First-principles data

| crystal | space group | case | theory | remark | result |
|---|---|---|---|---|---|
| Ga₂CaSi₂ | P6₃/mmc, hexagonal | - | PBEsol | - | mean atomic volume 20.3 Å³ per atom |
| CuAgSr₂Se₄ | C2/m, monoclinic | - | MACE-MPA-0 (machine-learned potential) | - | bulk modulus B_0 36 GPa |
| RhLa₂ | Pnnm, orthorhombic | - | HSE06 | - | E_f -0.68 eV/atom |
| ordered SnS₀.₂₅Se₀.₂₅Te₀.₅ | R3m, rhombohedral | +3.6% biaxial strain in (11-20), no Poisson relaxation | HSE06 | doubtful: the cells may differ in a second way, such as a distortion that only some of them made, so their differences needn't come from the stated change | calculated E_gap 0.49 eV |
| Cs₂SI₄ | I4/mmm, tetragonal | - | PBEsol | - | wavenumber of the lowest-lying optical phonon at the Brillouin zone centre (negative if imaginary) 14.89 cm⁻¹; direction-averaged optical dielectric constant 4.113; n_∞ (orientational average) 2.028 |
| PoGa₂S₄ | I4/m, tetragonal | (001) plane strained biaxially by +2.4% | r2SCAN+rVV10 | - | E_strain 3.800 meV per atom; mean biaxial stress (tension positive) 1.000 GPa |
| ordered Ga₀.₇₅Al₀.₂₅P | R3m, rhombohedral | uniaxially strained by -0.8% along [0001] | HSEsol | - | calculated smallest direct gap 2.470 eV |
| RuMoGe | P-6m2, hexagonal | - | PBEsol | - | elastic stiffness c13 95.51 GPa; elastic stiffness c33 491.1 GPa; elastic stiffness c44 76.41 GPa; polarization-averaged intraband plasma energy 4.880 eV; Drude plasma frequency for light polarized in the basal plane 4.993 eV; c-axis unscreened plasma energy 4.647 eV |